| Crystal | System | Functional | Remark | Result |
|---|---|---|---|---|
| otherwise H-covered Si(110) | band of the Ge-Si stretch of SiH2 bonded to Cl and Ge (mixed with the motion of the slab's own bonds; one mode per cell) at the reacting site after the step SiH2Cl2(g) → SiH2Cl* + Cl* (at two bonded surface atoms (bare Ge and bare Ge)), 1.3 nm² cell | rev-vdW-DF2 | not checked against measurements; the product may have lower forms; less sure, as it couples to atoms that were held | infrared intensity (per cell, field normal to the surface) 0.0 km/mol |
| H-covered 3C-SiC(001)-2×1 | band of the bend of SiH bonded to two C and Si (the higher in wavenumber of 2 such; one mode per cell) at the reacting site after the step CH3(g) + H* → CH4(g) (at a surface Si atom), cell area 1.5 nm² | rev-vdW-DF2 | not checked against measurements; the product may have lower forms; less sure, as it couples to atoms that were held | infrared intensity (per cell, field normal to the surface) 0.0 km/mol |
| α-cristobalite SiO2(101) with 4.9 single silanols per nm² | band of the twist of CH2 bonded to C and Si (mixed with the rock of CH3 bonded to C; the lower in wavenumber of 2 such; one mode per cell) at the reacting site after the step O-H* + Si(nPr)Cl3 → O-Si(nPr)Cl2* + HCl, 1.6 nm² cell | DFT-PBEsol | not checked against measurements; the product may have lower forms; rough, from few k-points | infrared intensity (per cell, summed over both in-plane directions) 11 km/mol |
| Ge(100)-(2×1), with one H on each dimer atom | band of the rock of CH3 bonded to Si (mixed with the antisymmetric Si-C stretch of CH3 bonded to Si; the 2nd highest in wavenumber of 3 such; 2 modes per cell) at the reacting site after the step Ge-H* + SiMe3(NMe2) → Ge-SiMe3* + HNMe2, 1.3 nm² cell | r²SCAN+rVV10 | not checked against measurements; this method's intensities are noisy on Si and Ge, and weak ones by twofold or more; the product may have lower forms | infrared intensity (per cell, field normal to the surface) 0.4 km/mol |
| bare α-Al2O3(0001) | band of the symmetric C-H stretch of CH3 bonded to Si (3 modes per cell) at the reacting site after the step SiMe3(NMe2) → SiMe3* + NMe2*, 1.4 nm² cell | DFT-PBEsol | not checked against measurements; the product may have lower forms; rough, from few k-points | infrared intensity (per cell, summed over both in-plane directions) 32 km/mol |
| β-Si3N4(0001) with 6.0 NH2 and 6.0 NH per nm² | band of the antisymmetric Si-N stretch of NH bonded to two Si (mixed with the bend of NH bonded to two Si; motion of the slab's own bonds; 9 modes per cell), 1.5 nm² cell | DFT-PBEsol | not checked against measurements; rough, from few k-points | infrared intensity (per cell, summed over both in-plane directions) 2800 km/mol |